r2SCAN meta-GGA predicts that Sr3Ni4Ge4 in Immm has a states at the Fermi level per eV per atom of its element (Sr 4d) of 0.34, a states at the Fermi level per eV per atom of its element (Ni 3d) of 0.63, a states at the Fermi level per eV per atom of its element (Ge 4s) of 0.028 and a states at the Fermi level per eV per atom of its element (Ge 4p) of 0.51. r2SCAN meta-GGA predicts that tetragonal VPd4Al in No. 123 has a states at the Fermi level per eV per atom of its element (V 3d) of 1.52, a states at the Fermi level per eV per atom of its element (Pd 4d) of 0.35 and a states at the Fermi level per eV per atom of its element (Al 3p) of 0.28.